{"formula": "hexagonal La₂O₃", "sg": "P3̄m1", "case": "Oᵢ-Si_{La}", "xc": "hybrid DFT (HSE06)", "metastable (1+/0) thermodynamic transition level above the valence band edge [eV]": 2.10, "metastable (1+/0) thermodynamic transition level below the conduction band edge [eV]": 3.20, "metastable (0/1-) thermodynamic transition level above the valence band edge [eV]": 1.24, "metastable (0/1-) thermodynamic transition level below the conduction band edge [eV]": 4.07}
{"formula": "Rb4Fe2S5", "sg": "P-1", "case": "(01-1) surface, ending in Rb over 2 Rb", "xc": "r2SCAN+rVV10", "out-of-plane displacement of outer rubidium atoms (positive away from the slab centre) [angstrom]": -0.22}
{"formula": "orthorhombic-I ZrO2", "sg": "Pbca", "case": "C on O's site, site 8c at 0.0 0.02 0.74", "xc": "hybrid DFT (HSE06)", "(4+/3+) thermodynamic transition level above the valence band edge [eV]": 2.76, "(4+/3+) thermodynamic transition level below the conduction band edge [eV]": 2.62}
{"formula": "hexagonal Y₂O₂S", "sg": "P3̄m1", "case": "(101̄0) slab, terminated by half a plane of S over YO, from the bulk band edges", "xc": "hybrid DFT (HSE06)", "electron affinity χ [eV]": 2.50}
{"formula": "Sr5P8", "sg": "C2/m", "case": "O on P's site, site 4i at 0.29 0 0.74", "xc": "r2SCAN+rVV10 with HSE06 band edges", "(1+/1-) thermodynamic transition level above the valence band edge [eV]": 1.20, "(1+/1-) thermodynamic transition level below the conduction band edge [eV]": 0.67}
{"formula": "MgZn₃Se₄", "sg": "I4̄2m", "case": "(001) slab, terminated by half a plane of Zn over 2 Se, from the bulk band edges", "xc": "hybrid DFT (HSE06)", "electron affinity χ [eV]": 3.51}
{"formula": "Na2Nb2(P2O7)3", "sg": "P63/m", "case": "(0001) surface, ending in half a plane of Na over Nb", "xc": "DFT (r2SCAN)", "occupied surface-state energy relative to the VBM [eV]": 0.49, "lowest empty surface level below the bottom of the conduction band [eV]": 0.74, "scalar surface stress ½ Tr f (positive if tensile) [N/m]": -0.5}
{"formula": "polar orthorhombic HfO₂", "sg": "Pca2₁", "case": "Va_{Hf}-F_{O}", "xc": "hybrid DFT (HSE06)", "remark": "F_O–v_Hf can rearrange into a lower defect", "(1-/3-) thermodynamic transition level above the valence band edge [eV]": 1.73, "(1-/3-) thermodynamic transition level below the conduction band edge [eV]": 4.36}